Formula	System	Functional	Remark	q_N (IAO, ground state) [e]
Si4O5N2 layer on the (001) surface of silicon	N atom (bonded to 3 Si at 1.74 to 1.79 Å; 2.6 Å from the defect's centre; 0.3 Å into the amorphous Si4O5N2 from the interface) at an O vacancy (charge 0; 2.7 Å into the amorphous Si4O5N2 from the interface) in a stack	HSE06	one small model of the interface	-1.03
Si2N2O layer on the (001) surface of silicon	N atom (bonded to 3 Si at 1.68 to 1.72 Å; 3.7 Å into the amorphous Si2N2O from the interface) in a stack	HSE06	one small model of the interface	-1.16
(11-20) 4H-SiC with a nitrided SiO2 dielectric	N atom (bonded to 3 Si at 1.74 to 1.76 Å; 0.9 Å into the 4H-SiC from the interface) in a stack	HSE06	one small model of the interface	-1.08
Si3N4/Al0.25Ga0.75N (polar faces)	N atom (bonded to 1 H at 1.02 Å and 3 Si at 1.79 to 1.90 Å; 3.5 Å from the defect's centre; 3.2 Å into the amorphous Si3N4 from the interface at the metal face (0001) of Al0.25Ga0.75N) at an N vacancy (charge -1; 3.4 Å into the amorphous Si3N4 from the interface at the metal face (0001) of Al0.25Ga0.75N) in a stack	HSE06	one small model of the interface	-0.94
non-crystalline Al2O3 layer over a non-crystalline In3GaZn2O8 underlayer	added N atom (bonded to 1 O at 1.54 Å and 3 Al at 1.87 to 2.01 Å; 5.2 Å into the amorphous Al2O3 from the interface) at an O vacancy with added N (charge +1; 5.2 Å into the amorphous Al2O3 from the interface) in a stack	HSE06	one small model of the interface; includes a wider rearrangement of the stack	-0.64
SiO2 on the Si3N4 substrate	N atom (bonded to 3 Si at 1.68 to 1.76 Å; 3.8 Å from the defect's centre; 3.7 Å into the amorphous Si3N4 from the interface) at a Si dangling bond (backed by two N and one O) (charge -1; 0.2 Å into the amorphous Si3N4 from the interface) in a stack	HSE06	one small model of the interface	-1.09
Si3N4/GaN (polar faces)	N atom (bonded to 3 Si at 1.74 to 1.78 Å; 2.9 Å from the defect's centre; 4.2 Å into the amorphous Si3N4 from the interface at the Ga face (0001) of GaN) at an N vacancy (charge 0; spin moment 1 μB; 5.1 Å into the amorphous Si3N4 from the interface at the Ga face (0001) of GaN) in a stack	HSE06	one small model of the interface; includes a wider rearrangement of the stack; atoms move off their sites	-1.10
amorphous HfO2 on amorphous InGa3Zn2O8	added N atom (bonded to 2 Ga at 1.91 Å and 1 In at 2.17 Å; 6.4 Å into the amorphous InGa3Zn2O8 from the interface) at an O vacancy with added N (charge 0; spin moment 1 μB; 6.4 Å into the amorphous InGa3Zn2O8 from the interface) in a stack	HSE06	one small model of the interface	-0.62
Si3N4 on Si(111)	N atom (bonded to 3 Si at 1.62 to 1.75 Å; 5.5 Å into the amorphous Si3N4 from the interface) in a stack	HSE06	one small model of the interface	-1.12
Al2O3 layer on the (0001) surface of Al0.25Ga0.75N	N atom (bonded to 1 Al at 1.91 Å and 3 Ga at 1.95 to 2.11 Å; 3.1 Å from the defect's centre; 6.2 Å into the Al0.25Ga0.75N from the interface at the N face (000-1) of Al0.25Ga0.75N) at an N vacancy (charge -1; 6.1 Å into the Al0.25Ga0.75N from the interface at the N face (000-1) of Al0.25Ga0.75N) in a stack	HSE06	one small model of the interface; the glass has partly ordered	-0.89
SiO2/GaN (polar faces)	N atom (bonded to 1 Si at 1.80 Å and 3 Ga at 1.94 to 1.97 Å; 0.7 Å into the GaN from the interface at the N face (000-1) of GaN) in a stack	HSE06	one small model of the interface	-0.92
non-crystalline Al2O3 layer over a non-crystalline Si3N4 underlayer	N atom (bonded to 2 Si at 1.61 to 1.64 Å with an angle of 116°; 4.1 Å into the amorphous Si3N4 from the interface) in a stack	HSE06	one small model of the interface	-1.16